Computed values

PBEsol+DMFT gives ScTiCu4GaAl in P4/mmm, #123 a largest persistent d-electron local moment in the paramagnet of 0.083 μB, a largest instantaneous d-shell magnetic moment of 1.645 μB and a mass enhancement m*/m of 1.068.
PBEsol+DMFT gives PdNi2Al in P4/mmm a largest persistent d-electron local moment in the paramagnet of 0.232 μB, a largest instantaneous d-shell magnetic moment of 1.009 μB and a mass enhancement m*/m of 1.860.
PBEsol+DMFT gives Ag3TlTiS4 in P-43m, #215 a largest persistent d-electron local moment in the paramagnet of 0.000 μB and a largest instantaneous d-shell magnetic moment of 1.496 μB.
PBEsol+DMFT gives Ti2HfZn3 in P4/mmm, #123 a largest persistent d-electron local moment in the paramagnet of 0.166 μB, a largest instantaneous d-shell magnetic moment of 1.740 μB and a mass enhancement m*/m of 1.203.
PBEsol+DMFT predicts that CaMn2NAs in Cmcm, #63 (remark: not the ground state) has a largest persistent d-electron local moment in the paramagnet of 1.476 μB, a largest instantaneous d-shell magnetic moment of 2.434 μB and a mass enhancement m*/m of 3.175.
PBEsol+DMFT predicts that NbNi2Ga in P4/mmm, #123 has a largest persistent d-electron local moment in the paramagnet of 0.118 μB, a largest instantaneous d-shell magnetic moment of 1.738 μB and a mass enhancement m*/m of 1.263.
PBEsol+DMFT predicts that Cr2Zn in I4/mmm, #139 (remark: not the ground state) has a largest persistent d-electron local moment in the paramagnet of 0.280 μB, a largest instantaneous d-shell magnetic moment of 1.989 μB and a mass enhancement m*/m of 1.362.
PBEsol+DMFT gives HfNb2VC4 in P4/mmm, #123 a largest persistent d-electron local moment in the paramagnet of 0.361 μB, a largest instantaneous d-shell magnetic moment of 1.816 μB and a mass enhancement m*/m of 1.216.
PBEsol+DMFT predicts that Mn2CoAl3 in P4/mmm has a largest persistent d-electron local moment in the paramagnet of 2.495 μB and a largest instantaneous d-shell magnetic moment of 2.923 μB.
PBEsol+DMFT predicts that Mn3FeRu2Ni3Ga3 in Imm2, #44 has a largest persistent d-electron local moment in the paramagnet of 3.332 μB and a largest instantaneous d-shell magnetic moment of 3.543 μB.
PBEsol+DMFT gives Mn3MoS8 in R-3m, #166 a largest persistent d-electron local moment in the paramagnet of 2.965 μB and a largest instantaneous d-shell magnetic moment of 3.233 μB.
PBEsol+DMFT predicts that Ni4Cu3 in R3, #146 has a largest persistent d-electron local moment in the paramagnet of 0.278 μB, a largest instantaneous d-shell magnetic moment of 1.008 μB and a mass enhancement m*/m of 2.131.
PBEsol+DMFT gives Sr4NiPtCu2P4 in Imm2, #44 (-1% (001) biaxial strain) a largest persistent d-electron local moment in the paramagnet of 0.096 μB, a largest instantaneous d-shell magnetic moment of 0.928 μB and a mass enhancement m*/m of 1.135.
PBEsol+DMFT predicts that TaFeIrAl in F-43m, #216 has a largest persistent d-electron local moment in the paramagnet of 1.110 μB, a largest instantaneous d-shell magnetic moment of 1.907 μB and a mass enhancement m*/m of 2.911.
PBEsol+DMFT gives Cr3N in P-6m2, #187 (fixed Co3N cell) a largest persistent d-electron local moment in the paramagnet of 0.484 μB, a largest instantaneous d-shell magnetic moment of 2.066 μB and a mass enhancement m*/m of 1.415.
PBEsol+DMFT predicts that ordered Hf0.5Ti0.5O2 in I41/amd, #141 has a largest persistent d-electron local moment in the paramagnet of 0.022 μB and a largest instantaneous d-shell magnetic moment of 1.219 μB.